First-principles data

formula & case & functional & remark & result \\
\hline
substitutional P on W sites at the (114)[1-10] symmetric tilt grain boundary of C11b-WSi2 & one solute atom per 0.82 nm² & r2SCAN & not checked against measurements & E_seg,min (from a substitutional site in bulk WSi2, negative if bound) -2.54 eV \\
W-site Al at the commensurate tetragonal WSi2(110)/TiN(111) heterointerface, Ti-terminated on the TiN side & one solute atom per 0.71 nm², matched at 4:9 surface cells, rotated by 0.2°, TiN strained by 1.2% and 0.4% & PBEsol & not checked against measurements; an idealized interface, with no sites tried inside the TiN & E_seg,min (from a substitutional site in bulk WSi2, negative if bound) -2.32 eV \\
W-site Cl at the commensurate WSi2(110)/TaN(0001) heterointerface, with tetragonal WSi2 and Ta-terminated TaN of WC type & one solute atom per 0.71 nm², matched at 4:9 surface cells, rotated by 0.2°, TaN strained by 3.1% and 2.3% & r2SCAN & not checked against measurements; an idealized interface, with no sites tried inside the TaN & E_seg,min (from a substitutional site in bulk WSi2, negative if bound) -3.28 eV \\
B substituting for Si at the coincidence interface of tetragonal WSi2(110) with Si-terminated 3C-SiC(111) & substituting for Si 0.9 Å from the interface plane, one solute atom per 0.71 nm², matched at 4:9 surface cells, rotated by 0.2°, SiC strained by -1.7% and -2.5% & r2SCAN & not checked against measurements; an idealized interface, with no sites tried inside the SiC & energy change on moving the solute from a substitutional site in bulk WSi2 to the segregation site 0.30 eV \\